[HSE06] baddeleyite (zirconium dioxide), F_i-Nb_Zr, charge +1, spin 1/2, about C1 symmetry, nucleus: Zr with 7 O at 2.05 to 2.28 Å, 4.27 Å from the atom with the most spin (remark: a lower, rearranged state exists; the isotropic part is numerically unsure by about 3 MHz; the isotropic part lacks core polarization): isotropic component of the ⁹¹Zr hyperfine tensor = -8.62 MHz